| Formula | Case | Method | Remark | Result |
|---|---|---|---|---|
| β-phase Si₃N₄(0001) carrying 6.0 NH₂ and 6.0 NH per nm², subsequently modified by 0.7 added HF per nm² | recoil ejection of SiF(NH2) from the surface, outward normal recoil of the entire SiF(NH₂) group, E = 13.35 eV (2 Si-N bonds to the substrate, Si depth 1.57 Å from the topmost atom), 1.50 nm² lateral cell, 0 K, 1 trajectory, ejected fragment = kicked atoms + ligands carried along − any that split off | r2SCAN molecular dynamics | may be off, as the trajectory didn't conserve energy well | inward force on the departing fragment at 8.34 fs 6.83 eV/Å; inward force on the departing fragment at 17.97 fs 7.39 eV/Å; inward force on the departing fragment at 30.47 fs 6.70 eV/Å; inward force on the departing fragment at 49.58 fs 2.46 eV/Å; inward force on the departing fragment at 79.58 fs 0.53 eV/Å; inward force on the departing fragment at 126.02 fs 1.93 eV/Å |
| monoclinic HfO₂(1̄11), starting from the bare surface, with 2 Br put in place of O at 3.1 per nm² | recoil ejection of Hf from the surface, kick along the outward normal to the Hf atom, which has 5 Hf-O and 2 Hf-Br bonds to the surface and lies 2.43 Å below the highest atom, 1.31 nm² cell at 0 K, one trajectory after a recoil of 18.24 eV, the departing fragment being the kicked atoms with any ligands that hung on them, less any that have broken away | r2SCAN molecular dynamics | may be off, as the trajectory didn't conserve energy well | inward force on the departing fragment at 13.35 fs 6.92 eV/Å; inward force on the departing fragment at 24.68 fs 8.99 eV/Å; inward force on the departing fragment at 40.73 fs 7.00 eV/Å; inward force on the departing fragment at 58.73 fs 6.21 eV/Å; inward force on the departing fragment at 85.73 fs 1.53 eV/Å; inward force on the departing fragment at 121.73 fs -0.63 eV/Å |
| Cl-modified Al(100) (18.9 Cl nm⁻² added to the bare surface) | recoil ejection of AlCl2 from the surface, outward normal recoil of the entire AlCl₂ group, E = 2.353 eV (2 Al-Cl bonds to the substrate, Al depth 1.30 Å from the topmost atom), 1.27 nm² lateral cell, 0 K, 1 trajectory, ejected fragment = kicked atoms + ligands carried along − any that split off | r2SCAN molecular dynamics | may be off, as the trajectory didn't conserve energy well | inward force on the departing fragment at 845.45 fs 0.17 eV/Å; inward force on the departing fragment at 977.91 fs 0.05 eV/Å |